Calculated properties

gaseous [(ZnCl2)2]⁺, doublet, cation of: zinc dichloride dimer
functional: ωB97X-D3(BJ)
Zn-Zn distance: 2.994 Å
shortest Zn-Cl distance: 2.079 Å